First-principles data

Formula & Symmetry & System & Theory & Remark & Result \\
\hline
amorphous gallium zinc oxide with an atomic Ga:Zn ratio of 1:2 & - & O atom (bonded to 4 Zn; 2.71 Å from the defect) at an O vacancy (charge 0; the missing O was bonded to 4 Zn; nearest metals Zn at 1.4 Å, Zn at 1.4 Å, Zn at 1.7 Å, Zn at 3.1 Å and Zn at 3.4 Å) & LAK on r²SCAN geometries & such values missed their lab check; a learned potential made the glass & ¹⁷O quadrupolar coupling constant C_Q -1.82 MHz \\
gas-phase reaction Y(NMe2)3 + NH3 → Y(NH2)(NMe2)2 + HNMe2 & - & - & PBE0-D3(BJ) & not checked against measurements & reaction entropy at 298 K and 1 bar 29 J/(mol K) \\
alpha-quartz SiO$_2$ & P3$_2$21 & O$_\text{i}$–S$_\text{O}$ complex, charge -1, spin 1/2, about C1 symmetry, nucleus: O with 2 Si at 1.60 to 1.64 Å, 3.03 Å from the atom with the most spin & HSE06 & this charge is never the stable one & ¹⁷O A$_{iso}$ -2.12 MHz; axial component of the ¹⁷O hyperfine tensor, (A∥ − A$_{iso}$)/2 -1.51 MHz; eQV_zz/h at the ¹⁷O nucleus -5.77 MHz; quadrupole asymmetry parameter 0.23; spin-up minus spin-down electron count in the atom's Voronoi cell 0.010 electrons; p-projected spin magnetization within the atom's PAW sphere 0.006 electrons \\
freestanding (110)-oriented rutile TiO$_2$ (P42/mnm) film 6 cation layers thick & - & 2×1 lateral cell (38 Å²), no adsorbates, 1 substitutional Ge at Ti sites, dopants in cation layer 1 from the surface & PBEsol on r²SCAN+rVV10 geometries & not checked against measurements & solution energy (taking up rutile GeO2 and giving off rutile TiO2) 0.215 eV per Ge; doping-induced change in the vacuum level difference (dopant-side surface minus opposite surface) 0.02 eV \\
amorphous indium gallium zinc oxide with an atomic ratio of In:Ga:Zn = 5:1:3 & - & O atom (neighbours Ga at 1.90 Å (which has 4 O), Zn at 1.91 Å (4 O), In at 2.13 Å (6 O), Ga at 2.25 Å (5 O)), quenched, defect-free, sample ID 6 & LAK ΔSCF on r²SCAN geometries & not checked against measurements; a learned potential made the glass & O 1s core-level shift (CLS) from the mean O binding energy in the pristine film 0.01 eV \\
Mn-doped Si (Fd-3m, 3.9×10²⁰ cm⁻³, 0.781 at.% substitutional Mn) & - & without spin-orbit coupling, periodic arrangement of neutral dopant atoms, undoped bulk r2SCAN cell dimensions & TASK on r²SCAN geometries & not checked against measurements; its carriers are neither clearly free nor bound; the valence band edge is ill-defined & doping-induced shift of the lowest level of the split valence band edge (majority spin) -0.184 eV; share of the majority-spin VBM spectral weight carried by the lowest split level 67 %; energy of the second-lowest majority-spin VBM-derived level relative to the undoped VBM 0.606 eV; spectral weight of the second-lowest-energy component of the split valence band maximum in the majority-spin channel 31 % \\
an extra Mg atom in amorphous TiN & - & relaxed from the largest voids, mean over sites & RPBE on r²SCAN geometries & not checked against measurements; a learned potential made the glass; an estimate, as the glass settled further at some sites & formation energy in the Mg-rich limit (bulk Mg reference) 0.36 eV \\
interstitial O near the interface of monoclinic ZrO2(001) on amorphous SiO2 & - & 2.4 Å into the monoclinic ZrO2 from interface 1, bonded to 1 O at charge +2, bonded to 1 Si + 1 Zr at charge -2 & HISS & one site in one model; includes a wider rearrangement of the stack; the defect moves or rebonds away from this site; not converged with the cell's size; its depth differs with its charge; the same calculation in HSE06 missed its lab check & effective correlation energy U_eff at charge state +1 -2.10 eV \\
near-interface B_Si–H complex in HfO$_2$/SiO$_2$/Si$_{0.75}$Ge$_{0.25}$(001) with Si$_{0.75}$Ge$_{0.25}$ strained to Si & - & 7.3 Å into the Si$_{0.75}$Ge$_{0.25}$ from interface 1, its upper (001) face against SiO$_2$ & HSE06 & one site in one model; not checked against measurements & binding energy of H referenced to interstitial H (6.6 Å into Si$_{0.75}$Ge$_{0.25}$), Fermi energy at the VBM of Si$_{0.75}$Ge$_{0.25}$, positive = bound 0.86 eV; binding energy (positive if bound) relative to interstitial H 6.6 Å into the Si$_{0.75}$Ge$_{0.25}$, Fermi level at mid-gap of Si$_{0.75}$Ge$_{0.25}$ 0.86 eV; binding energy (positive if bound) relative to interstitial H 6.6 Å into the Si$_{0.75}$Ge$_{0.25}$, Fermi level at the CBM of Si$_{0.75}$Ge$_{0.25}$ 0.03 eV \\
amorphous indium gallium zinc oxide with an atomic ratio of In:Ga:Zn = 1:3:6 & - & O atom (bonded to 2 In and 2 Zn; 2.80 Å from the defect) at an O vacancy holding one H (charge +1; as H on metal; the missing O was bonded to 3 In and 1 Zn; nearest metals In at 2.2 Å, In at 2.5 Å, Zn at 2.5 Å, In at 2.5 Å and In at 3.0 Å) & HSE06 on r²SCAN geometries & such values missed their lab check; a learned potential made the glass & ¹⁷O quadrupolar coupling constant C_Q 2.96 MHz \\
O vacancy with added N near the amorphous HfO$_2$/amorphous SiO$_2$ interface & - & depth in a-HfO$_2$ = 2.7 Å, relative to interface 1 & HISS & one site in one model; includes a wider rearrangement of the stack; a lower structure may be missing; the defect moves or rebonds away from this site; not checked against measurements & energy released on binding a free N atom, with the defect in charge state +2 both before and after 1.16 eV \\
4H-SiC & - & C$_\text{i}$–Mg$_\text{Si}$ complex, 4H host, nearly Cs-symmetric S = 1/2 center at the silicon k site, net charge -1 & PBEsol on HSE06 geometries & - & spin population summed over all C atoms 0.73 electrons; spin population summed over all Mg atoms 0.00 electrons; spin population summed over all Si atoms 0.26 electrons \\
amorphous Ga-Zn oxide (Ga:Zn = 1:1) & - & O atom (neighbours Ga at 1.85 Å (which has 4 O), Zn at 1.87 Å (3 O), Zn at 1.95 Å (4 O); 3.61 Å from the defect) at an O vacancy holding one H (charge 0; as H on metal; the missing O was bonded to 2 Ga and 2 Zn; nearest metals Ga at 1.7 Å, Ga at 1.9 Å, Zn at 2.2 Å, Zn at 2.4 Å and Zn at 3.5 Å) & r²SCAN & not checked against measurements; a learned potential made the glass; this form is never the stable one in HSE06 & ¹⁷O isotropic hyperfine coupling constant -61.2 MHz; smallest-magnitude principal value of the ¹⁷O hyperfine tensor -50.0 MHz; ¹⁷O hyperfine principal value (intermediate in magnitude) -50.1 MHz; largest-magnitude ¹⁷O A-tensor principal component -83.5 MHz \\
Hf$_{0.5}$Zr$_{0.5}$O$_2$ (polar orthorhombic Pca2₁) doped with Eu on 12.5% of the cation sublattice and charge-balanced by vacancies on 3.12% of O sites & - & fully relaxed (zero stress), one Hf$_{14}$Zr$_{14}$Eu$_4$O$_{62}$ SQS realization, single ferroelectric domain, Voigt axes 1 ∥ long lattice vector and 3 ∥ P counted from fluorite & LDA & not checked against measurements & C11 349 GPa; C22 383 GPa; C33 384 GPa; C23 141 GPa; C13 133 GPa; C12 158 GPa \\
hydroxylated m-HfO$_2$(001) slab with 7.6 bridge-bonded OH per nm² of surface & - & surface Hf atom (bonded to 6 O, and to F of the adsorbate; 1.2 Å below the adsorbate-free surface's top heavy atom) beside intact adsorbed SiF4, surface coverage 0.95 nm⁻² & r²SCAN+rVV10 & - & min. Hf-O bond distance 2.04 Å; longest Hf–O bond length 2.23 Å; length of the Hf-F bond to the adsorbed species 2.16 Å \\
(Zn, Zr) co-doped layered hexagonal GaN with 8.33% Zn and 8.33% Zr on the cation sites, layers held flat & - & wz (0001) in-plane lattice, ε$_∥$ = 0%, 1 SQS, Ga$_{40}$Zn$_4$Zr$_4$N$_{48}$ & PBEsol & not checked against measurements & lattice parameter a 3.227 Å; c-axis length 5.030 Å \\